DFT results

C<sub>5</sub>H<sub>8</sub>Cl<sub>3</sub>MnNO (P2<sub>1</sub>/c, no. 14) / r²SCAN+rVV10 / effective mass of electrons: 16.00 mₑ